Calculated properties

DFT-PBE run on orthorhombic W₂TiVO₈ [Pmmm, no. 47], under biaxial strain of +1.5% in the (001) plane (remark: doubtful) finished: volume = 11.1 Å³/atom
DFT-PBE run on tetragonal Ba₂SrHf₃O₉ [P4/mmm, no. 123] finished: elastic Debye temperature = 474.8 K
rev-vdW-DF2 run on Sn5Ge3O8 [Cm], at 1.5 GPa finished: hole mass (harmonic mean over directions) = 1.848 m_e
DFT-PBE run on hexagonal BN [P6₃/mmc, no. 194], starting from the NiAs-type structure (remark: doubtful: it includes the strain energy of another functional's geometry) finished: energy relative to the Fmm2 structure = 1824 meV/atom
DFT-PBE run on Sc3InN4 [I4/mmm] finished: density = 5.339 g/cm³, mean distance to the nearest neighbour = 2.249 Å, lattice constant a = 4.558 Å, lattice constant c = 9.153 Å, mean distance from the In site to its 6 nearest neighbours = 2.312 Å
GFN1-xTB (tight binding) run on monoclinic SnPbGe₂Si₁₆ [Pm, no. 6], under biaxial strain of +1.5% in the (001) plane finished: energy relative to the unstrained cell = 4.253 meV/atom, mean in-plane stress, positive in tension = 1.971 GPa
PET-OMAD-S+D3(BJ) (machine-learned potential) run on wurtzite AlN [P63mc] finished: energy of formation = -1.55 eV/atom; vs lab value: formation enthalpy = -76.1 kcal/mol (298 K, dissociation pressure)
PET-MAD-S 1.6 (machine-learned potential) run on tetragonal ordered Hf₀.₅Zr₀.₅O₂ [P4̄m2, no. 115], under biaxial strain of -1.6% in the (001) plane finished: volume = 10.9 Å³/atom
CHGNet 0.3.0+D3(BJ) (machine-learned potential) run on trigonal H₂Sb₂HfO₆ [P3̄m1, no. 164], P = 3 GPa finished: volume = 13.1 Å³/atom
DFT (r2SCAN) run on SnMoSe₄, 2D form finished: density of states within about 0.2 eV of the Fermi level = 0.349 states/eV per atom
DFT (LDA) run on tetragonal AgIn₂ [I4/mmm, no. 139] finished: density of states within about 0.2 eV of the Fermi level = 0.387 states/eV per atom, mean Fermi velocity = 12.12 10⁵ m/s
DFT (LDA) run on Ga5P2As2Sb [Imm2] finished: mean electron mass = 0.05 m_e